Computed values

Within HISS, a (100)-oriented surface of MgTl2SiTe4 (I-42m, No. 121) (film thickness 4.2 Å) is found to have a calculated band gap of 1.54 eV.
MgBe3Te4 (P-43m, No. 215) was studied in GW (G0W0 from PBE), where its calculated band gap equals 2.95 eV.
Within HSE06 hybrid DFT, a slab cut parallel to the (10-10) plane of Pd2AuCuSn4 (thickness ≈ 11 Å, Sb substituted for the outermost Sn) is found to have a calculated band gap of 0.00 eV.
Within HSE06 hybrid DFT, the (11-20) surface of Mg2CdHgTe4 (P3m1) (6.9 Å film) is found to have a calculated band gap of 2.55 eV.